DFT-PBEsol predicts that orthorhombic Cd₄ZnSTe₄ (100) (Imm2) (6.7 Å film) (remark: doubtful: the cells may differ in a second way, such as a distortion that only some of them made, so their differences needn't come from the stated change) has a surface energy of 0.3 J/m².
DFT-HSE06 gives the point defect Ca(Mg) (4-fold site) in hexagonal Mg₆YAg₄ (P-6m2) (1 in 18) a substitution energy of 0.3 eV.
r2SCAN+rVV10 predicts that tetragonal LaCo₂P₂ (100) (P4/nmm) (8.0 Å film) has a spin polarisation near the Fermi level of 2.31 %.
DFT-PBEsol gives the point defect Ag(Ni) (site 1 of 3) in hexagonal CrNi₇ (P-6m2) (1 in 21) a density of states within about 0.4 eV of the Fermi level of 1.761 states/eV per atom, a spin polarisation near the Fermi level of 21.82 % and a largest spin moment on one atom of 1.278 μB.
DFT-PBEsol gives a neutral Ge vacancy (next to 5 Ge, 3 Mo and 2 Ti) in TiMoGe4 (C2/m) (36-atom cell) a density of states within about 0.4 eV of the Fermi level of 0.503 states/eV per atom.
PBEsol+D3(BJ) predicts that a neutral Zn interstitial in HgZnTe2 (P1) (24-atom cell, from the pure elements) (remark: doubtful: it includes the strain energy of another functional's geometry) has a formation energy of 0.8 eV.
r2SCAN+D3(BJ) gives the point defect Ru(Ge) in tetragonal GeO₂ (1 in 8) a substitution energy of 2.3 eV.
DFT-r2SCAN gives hexagonal Y₆AlTe₂ (10-10) (P-62m) (14.2 Å film) a density of states within about 0.2 eV of the Fermi level of 1.065 states/eV per atom.
DFT-r2SCAN gives the neutral point defect Te(Se) in orthorhombic YAgSeTe (Cmm2) (32-atom cell) a mean outward shift of the defect site's first shell of neighbours of 0.110 Å and a largest shift of a host atom of 0.185 Å.
HSE03 gives a neutral Cr vacancy in PdCr2Te4 (I41/amd) (28-atom cell) a net spin moment of the cell of 20.3 μB and a largest spin moment on one atom of 3.469 μB.
rev-vdW-DF2 gives a sheet of BiIn3Sb2Te9 (Cm) (1 layer) a calculated smallest direct gap of 0.581 eV.
DFT-HSE06 predicts that Co2Pt3 (I4/mmm) has a calculated band gap of 0.0 eV.
DFT-r2SCAN predicts that the (110) surface of hafnon (HfSiO₄) (7.0 Å film) has a mean distance to the nearest neighbour of 1.715 Å, a distance between the film's outermost nuclei of 6.506 Å and a shortest distance between two atoms of 1.623 Å.
DFT-r2SCAN predicts that the point defect Mg(Ti) in rhombohedral Ti₂NbTa₂C₅ (R-3m) (1 in 8) has a substitution energy of 3.3 eV.
HISS predicts that the (110) surface of K2LiGaAs2 (Cmce) (14.4 Å film) has an electron affinity of 2.0 eV.
MS0 predicts that orthorhombic ZrAsS (100) (Immm) (8.9 Å film) has a density of states within about 0.2 eV of the Fermi level of 0.117 states/eV per atom.
r2SCAN+D3(BJ) gives the point defect Sn(Te) (site 1 of 3) in 1T'-TaTe₂ (C2/m) (2.78% Sn) a lattice constant a of 14.76 Å, a lattice constant b of 3.651 Å, a lattice constant c of 9.409 Å, a mean distance from the doped site to its 3 nearest neighbours of 2.893 Å and a change in volume per atom of -0.837 %.
DFT-PBEsol gives the point defect Sc(Ti) (next to 4 Co, 4 Ru and 6 Ti) in tetragonal Ti₃RuCoCu (P4mm) (1 in 12) a density of states within about 0.4 eV of the Fermi level of 0.909 states/eV per atom.
DFT-PBEsol predicts that a neutral Zr-on-Pt antisite (site 1 of 4) in Zr2MnPt9 (P4/mmm) (24-atom cell, from the pure elements) has a formation energy of -1.3 eV.
DFT-PBEsol predicts that the point defect Mn(Co) in monoclinic CoSi (P2₁/c) (1 in 16) has a density of states within about 0.4 eV of the Fermi level of 0.428 states/eV per atom, a spin polarisation near the Fermi level of -5.40 %, a net spin moment of the cell of 0.598 μB and a largest spin moment on one atom of 0.273 μB.
DFT-r2SCAN predicts that the (001) surface of ZrB12 (Fm-3m) (3.7 Å film) has a surface energy of 3.9 J/m².
PET-OMat-S (machine-learned potential) gives hexagonal HfTe (11-20) (P-6m2) (11.1 Å film) a surface energy of 0.9 J/m².
DFT-HSE06 gives rhombohedral CsAcTe₂ (R-3m) a formation energy of -1.7 eV per atom.
PBEsol+DMFT predicts that the point defect Cd(Cu) (site 2 of 5) in trigonal Co₃Ag₄Cu₅ (P3m1) (20% Cd) has a largest lasting moment of a d shell in the paramagnet of 1.485 μB and a largest instantaneous moment of a d shell of 1.830 μB.
DFT-PBEsol gives the point defect Se(P) (site 1 of 3) in monoclinic In₃Ga₂P₅ (C2) (1 in 15) a substitution energy of 0.5 eV.
vdW-DF2 gives Sn substituting for Ga (4-fold site) in La2Au4AgGa3 (C222) (1 in 9) a density of states within about 0.4 eV of the Fermi level of 0.595 states/eV per atom.
MACE-MPA-0 (machine-learned potential) predicts that a neutral La interstitial in La3Ir4P4 (Immm) (33-atom cell, from the pure elements) has a formation energy of 4.4 eV.
DFT (LDA) gives triclinic Cd₂Zn₂Hg₂S₅Te (P1) (remark: doubtful: it includes the strain energy of another functional's geometry) an energy of mixing from Cd2Zn4S5Te and Cd2Hg4S5Te in the P3 structure of 3.525 meV/atom.
rMS-RPBEl gives the (010) surface of Ba2SrWO6 (C2/m) (6.0 Å film) an electron affinity of 1.6 eV.
PET-OMat-S (machine-learned potential) gives IrRhCoCu (P3m1) an elastic constant C44 of 67.48 GPa, a Poisson's ratio (Hill average) of 0.299, a longitudinal speed of sound in a polycrystal of 4.977 km/s, a transverse speed of sound in a polycrystal of 2.664 km/s and an elastic Debye temperature of 375.4 K.
DFT-r2SCAN gives the point defect Nb(Mo) in cubic ScHfMo₄ (F-43m) (1 in 16) a density of states within about 0.4 eV of the Fermi level of 0.844 states/eV per atom.
DFT-r2SCAN predicts that a (110) surface slab of Ti₅In₄ (about 7 Å thick, with Al for the outermost In) (remark: doubtful) has a magnetic moment of 0.3 μB per atom.